Crystal & Symmetry & Case & Functional & Remark & Result \\
\hline
surface reaction SiOCH$_{3}$* → CH$_{3}$O* + Si* on the Si-terminated TaSi$_{2}$(10$\bar{1}$2) surface & - & - & harmonic transition-state theory on r²SCAN+rVV10//rev-vdW-DF2 & the same calculation in rev-vdW-DF2 missed its lab check on barriers & log10(k$_{f}$/s⁻¹) at 200 °C 2.4; log10(k$_{f}$/s⁻¹) at 300 °C 4.0; log10(k$_{f}$/s⁻¹) at 400 °C 5.2; log10 of the site-normalized backward rate constant in s⁻¹ at unit coverages, 300 °C 3.3 \\
LaNi9Si2 & I41/amd & r2SCAN structure & r²SCAN with spin–orbit coupling & - & (ρ₀λ)_a, constant mean free path 27.7 ×10⁻¹⁶ Ω m²; resistivity–mean free path product for transport along c, constant-λ approximation 12.3 ×10⁻¹⁶ Ω m²; resistivity-mean free path product ρλ in the constant-λ approximation (from the orientationally averaged conductivity) 19.5 ×10⁻¹⁶ Ω m² \\
H/Si(110) (1 H on each first-layer Si) & - & reaction Si-H* + PH2(tBu) → Si-PH2* + isobutane (PH2(tBu) = (tert-butyl)phosphine), 1.25 nm² cell, gas at 10 Pa & transition-state theory on r²SCAN+rVV10 & this method missed its lab check on sticking probabilities; from a constrained structure, not a true saddle; with estimated vibrations & log10 of the forward prefactor in s⁻¹ at 250 °C, with the adsorbed state as the initial state 11.7; log10 k$_{fwd}$ (k$_{fwd}$ in s⁻¹, adsorbed reactant) at 250 °C -21.9 \\
w-AlN:(Si,C) with Si substituting 2.08% of cations and C substituting 2.08% of anions & - & stress-free, one quasi-random Al47SiCN47 cell & GGA-PBEsol & the same calculation in r2SCAN+rVV10 missed its lab check & square of the thickness-mode electromechanical coupling factor k$_{t}$ 7.5 % \\
TS of the oxidative addition Pt(CH$_{3}$)$_{2}$(CO)$_{2}$(g) + NH$_{3}$(g) → PtH(CH$_{3}$)$_{2}$(NH$_{2}$)(CO)$_{2}$(g) & - & singlet path & ωB97X-D3(BJ) & - & N-H distance (breaking bond) 1.51 Å; Mayer bond order (MBO) of the N–H bond being broken 0.30; forming Pt–N bond length 2.16 Å; Mayer's bond order for the nascent platinum-nitrogen bond 0.61; forming Pt–H bond length 1.63 Å; Mayer's bond order for the nascent platinum-hydrogen bond 0.55 \\
tetragonal (P42/nmc) Hf0.5Zr0.5O2 with Ca on 6.25% of the cation sites and compensating vacancies on 3.12% of the O sites & - & clamped to the polar phase's (001) plane at -2% biaxial strain, in its own lowest orientation, one quasi-random Hf15Zr15Ca2O62 cell & r²SCAN & not checked against measurements; the tetragonal cell is distorted, and is tetragonal only on average & short lattice constant of the pseudocubic cell 4.955 Å; intermediate-length cell edge in the pseudocubic setting 5.167 Å; longest edge of the pseudocubic cell 5.209 Å \\
amorphous Ga-Zn mixed oxide with a molar Ga-to-Zn ratio of 1:1 & - & Zn atom (neighbours O at 1.98, 2.00, 2.05 and 2.16 Å; H at 1.76 Å; nearest metal Ga at 3.05 Å; 1.76 Å from the defect) at interstitial H (charge 0; as H on metal; nearest metals Zn at 1.8 Å, Ga at 2.6 Å, Ga at 2.7 Å, Ga at 2.8 Å and Ga at 2.9 Å) & HSE06 on r²SCAN geometries & a learned potential made the glass; the isotropic part lacks core polarization; this form is never the stable one in HSE06 & contact hyperfine coupling to the Zn-67 nucleus 0.9 MHz; ⁶⁷Zn hyperfine coupling A$_{xx}$ (smallest-magnitude principal value) -2.6 MHz; ⁶⁷Zn hyperfine principal value (intermediate in magnitude) -14.5 MHz; largest-magnitude principal value of the ⁶⁷Zn hyperfine tensor 19.6 MHz \\
C$_{2}$H$_{4}$ over chlorinated rutile TiO$_{2}$(110) bearing Cl at 2.6 nm⁻² in terminal and 2.6 nm⁻² in bridging sites & - & coverage 0.87 per nm², intact & ωB97M-V//r²SCAN+rVV10 & not checked against measurements; depends on the slab's thickness & E$_{slab}$+ads − E$_{slab}$ − E$_{ads}$,free -0.59 eV \\